Simulation summary

compound, functional, result
Σ5 (210) boundary in copper, "r2SCAN (VASP, on a learned potential's structure, cutoff ev: 450, mesh ang: 45)", grain boundary energy 1.007 J/m²
Mo Σ19(116) grain boundary, r2SCAN, grain boundary energy 2.141 J/m²; GB excess volume 0.320 Å; resistance-area product 0.824 fΩ m²
a (31-40) grain boundary in Ru, r2SCAN, grain boundary energy 1.942 J/m²; GB excess volume 0.315 Å; resistance-area product 0.714 fΩ m²